r2SCAN run on Ca4TeSeF4 in Cmmm finished: average distance from Se to its 20 nearest neighbors = 3.543 Å